Simulation summary

* Cu3Au-type TiZn3 (111) surface, thickness t = 4.5 Å: DFT-PBE computed VBM–CBM gap 0.00 eV
* tetragonal WGeSi (space group I4mm, no. 107): optB86b-vdW N(E) within ~0.2 eV of E_F 0.142 states/eV per atom